A neutral Mo vacancy in gamma-MoC in P-6m2 (36-atom cell, C-rich) was studied in PET-OMat-S (machine-learned potential), where its formation energy equals 5.1 eV.
rhombohedral BaPbSSe in R3m was studied in DFT-PBE, where its unit cell dimension a equals 4.493 Å, its length of lattice vector c equals 21.87 Å, its density equals 5.936 g cm⁻³, its mean nearest-neighbor separation equals 3.126 Å and its minimum atomic pair distance r_min equals 3.117 Å.
NiAl7 in P-6m2 was studied in EAM (force field) (remark: doubtful: it relaxed to a cell whose proportions differ from the given one's by over 8%), where its incompressibility equals 84 GPa.
Within DFT-PBEsol, the (11-20) surface of WMoN2 in P3m1 (7.3 Å film) is found to have a mean nearest-neighbor separation of 1.978 Å, a film thickness (nucleus to nucleus) of 6.169 Å and a minimum atomic pair distance r_min of 1.926 Å.
The (112̄0) surface plane of rhombohedral Ca₂F₃Cl in R3m (slab thickness = 5.9 Å) was studied in WC, where its E_vac − E_CBM equals 0.8 eV.
Within DFT-PBE, La substituting for Zr (La_Zr) in orthorhombic zirconia in Ccce (biaxial ε∥ = +1.5% on (110), doping level 1/8) is found to have a unit cell dimension a of 5.214 Å, a lattice constant b of 5.200 Å, a length of lattice vector c of 5.359 Å, a mean dopant–neighbour distance over the 4 closest atoms of 2.404 Å and a relative change in volume per atom of 2.464 %.
The (100) surface plane of CsGaS₂-mC16 (slab thickness = 10.7 Å) was studied in PBE+D3(BJ), where its E_vac − E_VBM equals 5.0 eV.
potassium zinc fluoride fluoroperovskite was studied in DFT-PBEsol, where its electron effective mass m* equals 0.44 m_e.